Computed values

Rb3CoH6 (Fm-3m, no. 225) (at p = 3 GPa) was studied in MACE-MPA-0 (machine-learned potential), where its V/N equals 13.8 Å³ per atom.
Within DFT-PBEsol, CdZn2O3 (P3m1, no. 156) (+0.75% isotropic strain within the (10-10) plane) is found to have a strain-induced change in total energy of 0.553 meV atom⁻¹ and a mean biaxial stress (tension positive) of 1.201 GPa.
Sb3Te4 (R-3m, no. 166) (at p = 4.5 GPa) was studied in r2SCAN+D3(BJ), where its unit-cell parameter a equals 4.343 Å, its c-axis lattice parameter equals 37.57 Å, its density equals 7.107 g/cm3, its mean nearest-neighbor separation equals 3.003 Å, its minimum first-shell distance around Te equals 2.975 Å and its d_max from Te to its first coordination shell equals 3.112 Å.
NiPtF6 (P312, no. 149) was studied in r2SCAN-L (remark: doubtful: it includes the strain energy of another functional's geometry), where its E_f equals -1.67 eV atom⁻¹.